RbBe2VF8 (R-3); r²SCAN+U; NN Be–F separation: 1.48 Å; NN V–F separation: 1.94 Å; NN Rb–F separation: 2.91 Å
Cu2Ge3Te4 (C2/m); r²SCAN+rVV10 shifted to the HSE06 gap; calculated absorption onset energy minus bandgap: 0.30 eV; direct optical absorption onset E_onset at 10 μm⁻¹: 1.10 eV; coefficient of direct absorption for 589 nm light: 100 per μm; ideal solar cell efficiency η (thickness L = 0.5 μm, direct absorption): 18.1 %
ordered Ba0.2Sr0.1Ca0.7 (Cmmm); r2SCAN; net magnetization: 0.005 T; spin polarization ratio at the Fermi level: -8 %
LaYSn6 (P4/mmm); r2SCAN; atomic volume: 26.8 Å3/atom
BaZnGa (Cmce); r2SCAN; ε″ (interband, 3 eV): 7.3; ε″ (interband, 5 eV): 5.9
CaZn2MnF8 (I-4); r²SCAN+U shifted to the HSE06 gap; direct optical absorption onset E_onset at 1 μm⁻¹: 6.80 eV; calculated absorption onset energy minus bandgap: 1.49 eV; direct optical absorption onset E_onset at 10 μm⁻¹: 7.75 eV; coefficient of direct absorption for 589 nm light: 0.00 per μm; ideal solar cell efficiency η (thickness L = 0.5 μm, direct absorption): 0.0 %
CsRbSb2O4 (C2); r2SCAN; effective hole mass along the crystallographic c axis: 1.3 m_e; mh* along b: 16 m_e; effective hole mass mh along the reciprocal axis a*: 18 m_e
C22H12S2 (P2_1); r²SCAN+rVV10; E_hull: 156 meV atom⁻¹; atomization energy per atom: 5.61 eV per atom; ρ_calc: 1.54 g/cm³
RbMnOsO6 (P312); HSE06; calculated Eg^dir: 1.81 eV
Cs2KIF8 (I-4m2); r2SCAN; atomic volume: 20.1 Å3/atom
CsRbSnF4 (I4mm); HSE06; calculated Eg^dir: 4.77 eV; calculated electronic band gap Eg with SOC included: 4.43 eV; calculated lowest direct energy gap with spin–orbit effects: 4.72 eV
Ti4Al (Imma); r2SCAN; Ti 3d orbital occupancy per atom: 3.0; occupied Ti 3d band centre relative to EF: -1.23 eV; Al 3p orbital occupancy per atom: 2.7; occupied Al 3p band centre relative to EF: -2.29 eV
Sr2NiHfS5 (Cmc2_1); r2SCAN; ∂Eg/∂p: -70.2 meV/GPa; calculated slope of Eg versus the natural logarithm of volume: 3.51 eV; calculated direct-gap volume deformation potential aV: 2.89 eV; d ln μ/d ln V of the magnetic moment μ: 0.32; bulk modulus B: 50.0 GPa
Cs2KMoCl6 (Fm-3m); r²SCAN+U+rVV10; average Bader charge of Cs: 0.89 e; average Bader charge of K: 0.84 e; average Bader charge of Mo: 1.77 e; average Bader charge of Cl: -0.73 e
Sc2MgPt4In (P4/mmm); r2SCAN; ρ_calc: 12.3 g/cm³
FeNi2Al4 (R-3m); r2SCAN; atomic volume: 13.1 Å3/atom
Ti5AlGe3 (P6_3/mcm); r2SCAN; Vzz(Ge): -5.95 ×10²¹ V/m²; quadrupole asymmetry parameter for germanium: 0.61; magnitude of the Ge quadrupole coupling constant: 28.2 MHz; max. NQR freq. (Ge): 4.55 MHz; Vzz(Al): -0.46 ×10²¹ V/m²; quadrupole asymmetry parameter for aluminum: 0.00
LaY2Pd4Ga2 (C2/m); r2SCAN; Pd 4d orbital occupancy per atom: 9.2; occupied Pd 4d band centre relative to EF: -3.56 eV; Ga 4s orbital occupancy per atom: 1.2; occupied Ga 4s band centre relative to EF: -6.80 eV; Ga 4p orbital occupancy per atom: 2.3; occupied Ga 4p band centre relative to EF: -2.62 eV
Sr5(BO3)3F (Pnma); r2SCAN; electron effective mass: 0.55 m_e
V5P3 (P6_3/mcm); r2SCAN; Re(ε) at 633 nm: 0.88; dielectric loss factor ε″ at 633 nm wavelength: 27
Ba2Ag3In (Cm); r2SCAN; volume-normalised absorption cross-section of a small spherical particle in water over 400–700 nm: 29 μm²/μm³; volume-normalised absorption cross-section of a small spherical particle in water over 700–1350 nm: 6.1 μm²/μm³
In3Ga8Sn (R3m); r2SCAN; unscreened Drude plasma energy: 8.71 eV; smallest principal Drude plasma energy ħω_p: 7.60 eV; lowest plasmon excitation energy: 12.66 eV; plasmonic figure of merit −ε′/ε″ at 633 nm: 3.1; solar-weighted absorptance of an optically thick sample: 8 %; visible transmittance T_vis at a film thickness of 10 nm: 10 %
CaY2InN (P4/mmm); r2SCAN; N 2p orbital occupancy per atom: 4.4; occupied N 2p band centre relative to EF: -3.23 eV
HfPdPtGa (F-43m); r2SCAN; mean Hf Bader volume: 12.3 Å^3; mean Pd Bader volume: 17.9 Å^3; mean Pt Bader volume: 21.8 Å^3; mean Ga Bader volume: 13.4 Å^3